DFT results

## Mo2C [Pbcn], La migration by the vacancy mechanism, on Mo's site, paired with a vacancy of Mo, axes a < c < b
DFT-r2SCAN results
remark: not checked against measurements
solute–vacancy binding enthalpy at 0 K (positive when the pair is bound): 3.05 eV

## zirconium disilicide (ZrSi₂) [Cmcm], vacancy-mediated migration of Al, on Si's site, paired with a vacancy of Si, axes c < a < b
DFT-r2SCAN results
remark: not checked against measurements
solute–vacancy binding enthalpy at 0 K (positive when the pair is bound): -0.08 eV